Computed values

monoclinic Sn3Si2GeO12 [#3], 10 GPa by DFT (PBE) → volume change -19.88 %